Calculated properties

alpha-quartz silicon(IV) oxide [P3221, #154], vacancy–vacancy complex (v_O–v_Si), charge +1, spin 1/2, about C1 symmetry, nucleus: Si with 4 O at 1.57 to 1.90 Å, 1.9 Å from the atom with the most spin / r2SCAN on HSE06 geometries (remark: this charge is never the stable one; the isotropic part lacks core polarization) / isotropic ²⁹Si hyperfine parameter A_iso: 13.0 MHz / anisotropic ²⁹Si hyperfine constant b (A∥ = a + 2b): -0.83 MHz
gas-phase dissociation TeH(vinyl)⁻ → Te(vinyl)⁻ + H / ωB97M-V//ωB97X-D3(BJ) (remark: not checked against measurements; the ion is at best metastable) / energy of dissociation at 0 K: 0.42 eV
aqueous conversion of [In(C3H6NO2)(H2O)4]²⁺ (octahedral, singlet, ligand bound by 1 amine N and 1 carboxyl O) to [In(C3H7NO2)(OH)(H2O)5]²⁺ (pentagonal bipyramidal, singlet, ligand bound by 1 carboxyl O, protonated at amine N), balanced by liquid water; ligand, in any protonation state: L-alaninate / ωB97M-V/SMD//B3LYP-D4 with 12 explicit outer waters and a learned potential's vibrations (remark: not checked against measurements; unsure by about 10 kJ/mol) / Gibbs energy change under standard-state conditions at 25 °C: 35.0 kJ/mol
TiN(111) + 1 ML O (next-layer N sites) + 1/3 ML H (on O), reaction O-H* + HfCp2Me2 → O-Hf(C5H5)Me2* + CpH (HfCp2Me2 = bis(cyclopentadienyl)dimethylhafnium), surface cell area 0.93 nm², p = 10 Pa / transition-state theory on r2SCAN+rVV10 (remark: this method missed its lab check on sticking probabilities; a lower path may exist; a structure isn't fully relaxed; crowded by its periodic images; the path was followed in a higher electronic state; the saddle may be that of another motion; with estimated vibrations) / log10(r_net / s⁻¹) per site at 150 °C, competing reactions neglected: -11.0 / log10(r_net / s⁻¹) per site at 250 °C, competing reactions neglected: -9.2 / log10(r_net / s⁻¹) per site at 350 °C, competing reactions neglected: -7.9 / log10(r_net / s⁻¹) per site at 450 °C, competing reactions neglected: -7.0
OH adsorbed on Si0.5Ge0.5(100)-(2×1), with one Cl on each dimer atom, coverage 0.82 per nm², intact / r2SCAN+rVV10 (remark: one random arrangement of the alloy; a bond of the surface opens) / Bader charge on the adsorbate (net, positive for electron loss): -0.85 e / adsorption-induced vacuum level shift: -0.17 eV / adsorbate spin magnetic moment from Hirshfeld partitioning (absolute value): 0.00 μB
bare β-Mo2N(001) / PBEsol ΔSCF on r2SCAN+rVV10 geometries (remark: its lab check passed, but had no case like this) / N 1s XPS binding energy in the bulk interior, Fermi-level referenced and calibrated to a single measured line: 398.41 eV
gas-phase negative ion formation via e⁻ + PtOCl → PtCl⁻ + O / B2GP-PLYP-D3(BJ)//ωB97X-D3(BJ) (remark: not checked against measurements; a ground state's spin is unsure) / thermochemical threshold at 0 K: 1.50 eV
fluorinated β-Ga2O3(010), with 11.6 F per nm², reaction Ga* + 3 F* + Hacnac(g) → Ga vacancy + GaF2(acnac)(g) + HF(g) (acnac = 4-iminopent-2-en-2-olate) at a top Ga atom (originally bonded to 3 F and 2 O), 1.37 nm² cell / RPBE//r2SCAN+rVV10 (remark: r2SCAN+rVV10 missed its lab check on which materials etch; the surface is metastable, as it has a lower form) / overall reaction energy per atom removed: 1.42 eV
*MoO(C2H5)Cl2 + *H → *MoOCl2 + *C2H6 on Mo(110) / optB88-vdW//rev-vdW-DF2 (remark: the same calculation in rev-vdW-DF2 missed its lab check; the saddle is only one stage's, and another may be higher; DFT didn't follow the whole path) / E_TS − E_IS, with the reactants adsorbed separately as the initial state: 1.38 eV
ZrSi2 [Cmcm], Ti on Si's site, the 4c Si site whose nearest neighbor is Si at 2.60 Å / r2SCAN (remark: it's magnetic in only some functionals) / ΔV_rel, 216-site supercell: 6.5 Å^3 / distance from the point-defect atom to the closest silicon atom: 2.65 angstrom / distance of the Ti defect atom from the centre of its site: 0.19 angstrom / Bader charge of the Ti defect atom: 1.05 e / local magnetic moment of the Ti defect atom, positive when parallel to the cell's total moment: 0.99 μB
the Si-terminated fluorite CoSi2(111) / 8.2 O atoms per nm² / Si-terminated fluorite CoSi2(111) junction, listed from the bottom up, close-packed rows parallel, the two leads aligned / PBEsol (remark: the same calculation in r2SCAN missed its lab check; an idealized interface; the parted faces rebuild; a lower structure may exist) / smallest work of separation among the possible fracture planes: 1.88 J/m2
SiH3(NMe2) adsorbed on Si(110), with one H on each top Si atom, molecular adsorbate, areal density 0.80 nm⁻² / r2SCAN+rVV10 / deformation energy of the surface: 0.00 eV / adsorbate distortion energy: 0.01 eV / interaction energy (E_int) of the distorted fragments, adsorbate and surface: -0.36 eV / non-local van der Waals contribution to the adsorption energy: -0.24 eV